Within SevenNet-l3i5 (machine-learned potential), Mo3Al (space group Fm-3m) is found to have a polycrystalline shear modulus in the Voigt-Reuss-Hill approximation of 34.55 GPa, an isotropic Young's modulus in the Voigt–Reuss–Hill (VRH) scheme of 98.57 GPa, an elastic stiffness c11 of 268.2 GPa, an elastic stiffness c12 of 201.6 GPa, an elastic stiffness c44 of 35.40 GPa and a polycrystalline Poisson's ratio ν (Hill average) of 0.427. LuAlP2 (space group P3m1, no. 156) was studied in PET-OMAD-S (machine-learned potential), where its polycrystalline shear modulus in the Voigt-Reuss-Hill approximation equals 15.53 GPa, its isotropic Young's modulus in the Voigt–Reuss–Hill (VRH) scheme equals 43.25 GPa, its elastic stiffness c11 equals 93.36 GPa, its elastic stiffness c12 equals 49.37 GPa, its elastic stiffness c13 equals 52.03 GPa and its elastic stiffness c33 equals 115.5 GPa.